DFT results

compound & space group & system & theory & computed band gap [eV] \\
\hline
Sn$_{3}$Ba$_{2}$O$_{8}$ & C2/m & (110) surface, film 5.7 angstroms in thickness & optPBE-vdW & 2.01 \\